Computed values

With PBEsol, we obtain for Th diffusion along the Σ5 twist grain boundary on the (001) plane of fcc Ir (remark: the same calculation in r2SCAN missed its lab check) a relative energy of substitutional Th, referenced to the most stable Th state there of 1.25 eV and a ΔE(Th_Ir–V_Ir) vs. the lowest-energy Th configuration there of 0.00 eV.